DFT results

Task: estimate the HSE06 hybrid DFT result for the (100) surface of TiGeO4 (C2/m) (14.0 Å film).
Answer: theoretical smallest direct gap 3.913 eV

Task: estimate the CAM-B3LYP result for In2Al3As2Sb3 (Cm, monoclinic).
Answer: theoretical band gap 3.90 eV

Task: estimate the r2SCAN meta-GGA result for Ni3Co4Ir (P3m1, trigonal).
Answer: density of states within about 0.2 eV of the Fermi level 0.957 states/eV per atom, spin polarisation near the Fermi level -59.73 %, shear modulus (Hill average) 106.2 GPa, Young's modulus (Hill average) 275.5 GPa, elastic constant C11 405.9 GPa and elastic constant C12 172.8 GPa

Task: estimate the r2SCAN+D3(BJ) result for Bi_Se (site 3 of 3) in MoSSe (P3m1, trigonal) (1 out of 12) (remark: doubtful: the moment doesn't fit the electron count, so bands are partly filled on this k-mesh).
Answer: net spin moment of the cell 0.875 μB and largest spin moment on one atom 0.124 μB

Q: What does HSE06 hybrid DFT give for Pt2MgCa2 (Immm, orthorhombic)?
A: The density of states within about 0.2 eV of the Fermi level is 0.332 states/eV per atom.

Q: What does r2SCAN meta-GGA give for Pt_Ge in D019 Mn3Ge (1 out of 6)?
A: The density of states within about 0.4 eV of the Fermi level is 0.733 states/eV per atom, the spin polarisation near the Fermi level is -36.41 %, the net spin moment of the cell is 63.98 μB and the largest spin moment on one atom is 3.721 μB.

Task: estimate the r2SCAN meta-GGA result for the (100) Al2In3P4As surface (C2, monoclinic) (13.6 Å thick layer).
Answer: electron affinity 3.98 eV

Q: What does DFT (PBEsol) give for the (10-10) surface of LaMn3Ge2 (P63/mmc) (3.5 Å film)?
A: The density of states within about 0.2 eV of the Fermi level is 1.175 states/eV per atom, the spin polarisation near the Fermi level is -26.22 % and the largest spin moment on one atom is 3.719 μB.